DFT results

[r2SCAN+SOC] tetragonal Ta3As [I-4] (remark: doubtful: it includes the strain energy of another functional's geometry): formation energy = -0.4 eV per atom